rev-vdW-DF2 gives an adlayer of atomic H on Si-terminated HfSi(210) (axes b < c < a) (1.07 nm² cell) a work function (0.9 per nm²) of 4.39 eV, a mean Bader charge per adsorbate (0.9 per nm²) of -0.54 e, a work function (3.7 per nm²) of 4.44 eV, a mean Bader charge per adsorbate (3.7 per nm²) of -0.51 e, a work function (5.6 per nm²) of 4.45 eV and a mean Bader charge per adsorbate (5.6 per nm²) of -0.51 e.